[r2SCAN+U shifted to the HSE06 gap] La3Cr4AmO12 in Pm: RI (long-wavelength limit) = 2.13, ε_inf = 4.52, real part of the complex refractive index at 589 nm = 2.17, birefringence Δn at long wavelengths = 0.016, birefringence (λ = 589 nm) = 0.021, Abbe number V_d = 34
[r2SCAN shifted to the HSE06 gap] Bi1 Cl2 O2 Pr1 in P4mm: RI (long-wavelength limit) = 2.17, ε_inf = 4.70, real part of the complex refractive index at 589 nm = 2.23, birefringence Δn at long wavelengths = 0.074, birefringence (λ = 589 nm) = 0.079, Abbe number V_d = 26
[r2SCAN+U shifted to the HSE06 gap] Fe1 O4 Sr2 in P2_1/c: RI (long-wavelength limit) = 2.01, ε_inf = 4.03, real part of the complex refractive index at 589 nm = 2.16, birefringence Δn at long wavelengths = 0.157, birefringence (λ = 589 nm) = 0.213, direct absorption edge (α = 1 μm⁻¹) = 2.45 eV
[r2SCAN+rVV10 shifted to the HSE06 gap] RuO4 in C2/c: RI (long-wavelength limit) = 2.33, ε_inf = 5.44, real part of the complex refractive index at 589 nm = 2.49, birefringence Δn at long wavelengths = 0.014, birefringence (λ = 589 nm) = 0.020, Abbe number V_d = 11
[r2SCAN+rVV10 shifted to the HSE06 gap] Br2 Cl4 Np1 Rb2 in I4/mmm: RI (long-wavelength limit) = 1.74, ε_inf = 3.03, real part of the complex refractive index at 589 nm = 1.77, birefringence Δn at long wavelengths = 0.026, birefringence (λ = 589 nm) = 0.031, Abbe number V_d = 34
[r2SCAN+rVV10 shifted to the HSE06 gap] KHg2SeBr8 in P-1: RI (long-wavelength limit) = 2.28, ε_inf = 5.18, real part of the complex refractive index at 589 nm = 2.61, birefringence Δn at long wavelengths = 0.195, birefringence (λ = 589 nm) = 0.126, direct absorption edge (α = 1 μm⁻¹) = 1.41 eV
[r2SCAN+rVV10 shifted to the HSE06 gap] Rb2NaYCl6 in P21/c: RI (long-wavelength limit) = 1.64, ε_inf = 2.70, real part of the complex refractive index at 589 nm = 1.66, birefringence Δn at long wavelengths = 0.003, birefringence (λ = 589 nm) = 0.003, Abbe number V_d = 46
[r2SCAN+U shifted to the HSE06 gap] O22 Sn5 W8 in P6_3/m: RI (long-wavelength limit) = 2.63, ε_inf = 6.90, real part of the complex refractive index at 589 nm = 2.91, birefringence Δn at long wavelengths = 0.019, birefringence (λ = 589 nm) = 0.023, direct absorption edge (α = 1 μm⁻¹) = 2.47 eV